When P substituting for C in HfC (I4/mmm) (under +1% of biaxial strain in the (001) plane, 25% P) is calculated with DFT (LDA), the DOS within ~0.4 eV of E_F is 0.213 states/eV per atom.
When Hf3S5Se (P31m) is calculated with PBE+D3(BJ), the directionally averaged hole effective mass (harmonic mean) is 0.593 m_0, the Hill shear modulus is 27.60 GPa, the Hill-averaged Young's modulus is 66.68 GPa, the highest Γ-point phonon frequency of the simulation cell is 321.9 cm^-1, the mixing enthalpy with respect to P-3m1 HfSe2 and P-3m1 HfS2 is 1.308 meV atom⁻¹ and the Poisson's ratio (Voigt–Reuss–Hill average) is 0.208.